Computed values

| compound | symmetry | system | theory | remark | result |
|---|---|---|---|---|---|
| Sc3Ir2CoSn3 | P-62m, #189 | neutral antisite tin on the iridium sublattice, cell size N_atoms = 27 | DFT (LDA) | doubtful | density of states N(E) averaged over approximately E_F ± 0.4 eV 0.360 states/eV per atom |
| LaSnO | P4/nmm, #129 | (1 0 0) surface plane, thickness t = 10.1 Å | MACE-MPA-0 (machine-learned potential) | - | surface energy σ 0.68 J m-2 |
| Cr2GaC | R-3m, #166 | neutral vacancy on the chromium sublattice, cell size N_atoms = 28 | PBEsol+DMFT | - | largest persistent d-electron local moment in the paramagnet 0.713 Bohr magnetons; largest instantaneous d-electron local moment 2.046 Bohr magnetons |
| Zr2TaC2N | P3m1, #156 | (11-20) surface plane, thickness t = 9.7 Å | SevenNet-0 (machine-learned potential) | - | surface energy σ 2.37 J m-2 |
| Al6N3P2As | Pm | Sn substituting for As, 1 in 4 | DFT (r2SCAN) | - | substitution energy 2.83 eV |
| two-layer pseudowollastonite (CaSiO3) | C2/c | Sb substituting for Si (site 1 of 2), 1 in 6 | DFT (PBEsol) | - | total magnetization of the cell 1 Bohr magnetons; highest spin moment of any atom 0.265 Bohr magnetons |
| SrCuF4 | I4/mcm | Cl substituting for F, 1 in 16 | vdW-DF-C09 | - | total magnetization of the cell 4 Bohr magnetons; highest spin moment of any atom 0.691 Bohr magnetons |
| MgCd2Hg4Te7 | Cm, #8 | selenium substituting for tellurium (next to 3 Cd and 1 Hg), 1 in every 21 substituted | AM05 | - | computed largest energy gap near the Fermi level 0.264 eV; computed energy gap between occupied and unoccupied states 0.264 eV |
| LaYAuSi3 | Fmmm, #69 | neutral silicon self-interstitial, cell size N_atoms = 24 | DFT (r2SCAN) | - | largest displacement magnitude among host-lattice atoms 1.142 Å |
| AgTl3Te2 | P2_1/c, #14 | - | AM05 | - | computed largest energy gap near the Fermi level 0.560 eV; computed energy gap between occupied and unoccupied states 0.560 eV |
| GaO | Imm2 | (110) surface, 11.5 Å film | HSEsol | doubtful | work function 5.18 eV |
| ScCuOS | P4/nmm, #129 | (1 0 1) surface plane, thickness t = 16.5 Å | DFT (PBEsol) | - | IP 4.44 eV |
| Ti2FeIr | P4/mmm | (110) surface, 4.2 Å film | DFT (PBEsol) | - | magnetization M 0.00 μB per atom |
| ZnSe | P42/mnm | Sb substituting for Se, 1 in 16 | PET-OMAD-S (machine-learned potential) | - | substitution energy 2.26 eV |
| GdCuGa3 | I4mm, #107 | (1 0 0) surface plane, thickness t = 8.2 Å | DFT (r2SCAN) | doubtful: it includes the strain energy of another functional's geometry | surface energy σ 1.20 J m-2 |
| Sr2PbSnO6 | P2_1/c, #14 | (0 1 0) surface plane, thickness t = 5.9 Å | hybrid DFT (HSE06) | - | surface energy σ 0.91 J m-2 |